Calculated properties

| compound | system | theory | remark | result |
|---|---|---|---|---|
| amorphous In-Zn mixed oxide with a molar In-to-Zn ratio of 1:3 | Zn atom (bonded to 5 O; 3.41 Å from the defect) at an O vacancy holding one H (charge -1; as H on metal; the missing O was bonded to 1 In and 3 Zn; nearest metals Zn at 1.5 Å, Zn at 1.7 Å, Zn at 1.8 Å, Zn at 2.6 Å and Zn at 2.9 Å) | DFT-r2SCAN | not checked against measurements; a learned potential made the glass; metals trap two of the electrons, and in HSE06 such forms are almost never as stable as charge +1; without the cell's charged background, about 0.2 eV higher per unit of positive charge; with the core hole its sign may differ | initial-state ΔBE(Zn 1s) vs. the Zn mean in the defect-free film -0.16 eV; initial-state Zn 1s core-level shift (CLS) from the same atom's binding energy in the pristine structure 0.05 eV |
| H2O adsorbed on bare monoclinic HfO2(001) | coverage 0.95 per nm², intact | rev-vdW-DF2//r2SCAN+rVV10 | the surface is metastable, as it has a lower form; at best metastable, as a reacted form is lower in r2SCAN+rVV10 | binding energy to the surface (negative if bound) -1.41 eV |